DFT results

Crystal & Symmetry & System & Functional & Remark & Result \\
\hline
Hg$_2$Cd$_2$SeTe$_3$ & P3m1 & - & PET-OMat-S (machine-learned potential) & - & bulk modulus B$_0$ 35 GPa \\
InCuAg & I4mm & (100) plane strained biaxially by -4.5% & r²SCAN & without LO-TO splitting & highest Γ-point phonon frequency 162 cm^-1 \\
Al$_2$GaAs$_3$ & Cmc2$_1$ & cell parameters taken from GaAl$_2$P$_3$ & GGA-PBEsol & - & theoretical band gap E$_g$ 1.38 eV \\
CoTlF$_6$ & R-3 & - & r²SCAN & - & net magnetization 0.50 μB per atom \\